Computed values

* Al1 Cu2 Ga1 O4 (Pmma), neutral Cu on the Ga site (CuGa), supercell size: 32 atoms: BEEF-vdW total magnetization of the cell 1.999 μB, largest on-site spin moment 0.775 μB
* BiAsSe3, neutral Se vacancy (next to 3 Bi) in a sheet, 45-atom cell: PBEsol thickness between the outermost atoms 6.757 Å, average displacement of first-nearest-neighbor atoms away from the defect site -0.079 Å, maximum host-atom displacement Δr_max 0.167 Å